DFT results

Formula  Symmetry  Case  experiment  Theory  Remark  Result
trigonal Re1 S3 Te1 Ti1  P3m1, #156  -  -  PBE+D3(BJ)  -  DOS within ~0.2 eV of E_F 0.832 states/eV per atom
α-Si3N4  -  -  formation enthalpy = -1.227 eV/atom (α)  PBE+D3  doubtful: it includes the strain energy of another functional's geometry  ΔH_f -1.1 eV atom⁻¹
rhombohedral ordered Ta0.5Nb0.5Co2  R-3m, #166  FM  -  r2SCAN  -  magnetic moment 1.0 μB/atom
SnGe3  R3m  -1.5% uniaxial strain along [11-20]  -  MACE-MPA-0 (machine-learned potential)  -  V/N 26 Å³/atom
hexagonal ordered Ta0.5Nb0.5C  P-6, #174  -  -  PBE  -  DOS within ~0.4 eV of E_F 0.584 states/eV per atom
monoclinic Re1 V2 W1 Zr2  C2/m, #12  -  -  r2SCAN  -  DOS within ~0.2 eV of E_F 0.768 states/eV per atom
rhombohedral ordered In0.5Al1.5O3  R3, #146  -  -  HSE06@PBE  -  computed E_g (direct) 5.508 eV
hexagonal As1 Cs1 I2 Sr2  P-6m2, #187  -  -  PET-OMAD-S (machine-learned potential)  -  wavenumber of the lowest-lying optical phonon at the Brillouin zone centre (negative if imaginary) 41.85 1/cm
rhombohedral Ag1 Cl2 Na1  R-3m, #166  -  -  PBEsol  -  crystal density 3.981 g/cm^3; mean nearest-neighbour distance 2.747 Å
Zr2VCN2  P-3m1  -  -  PBE  doubtful  ρλ product along [001] 18.85 10⁻¹⁶ Ω m²
Ag1 Bi1 P2 Te6  -  free-standing 2D crystal  -  r2SCAN  doubtful  EA 4.5 eV
Mn5ZnO8  F-43m  -  -  vdW-DF-C09  -  magnetic moment 0.2 μB/atom
trigonal Al1 As1 Ga3 N3  P3m1, #156  -  -  TPSS  -  DOS within ~0.2 eV of E_F 0.157 states/eV per atom
cubic Fe1 La2 O6 Ti1  Fm-3m, #225  -  -  MACE-MPA-0 (machine-learned potential)  -  wavenumber of the lowest-lying optical phonon at the Brillouin zone centre (negative if imaginary) -235.8 1/cm
TaNbSe8  P422  -  -  PBE  -  ΔH_f -0.5 eV atom⁻¹
ordered W0.5Mo0.5S2  -  free-standing 2D crystal  -  PBE  -  computed energy gap 1.7 eV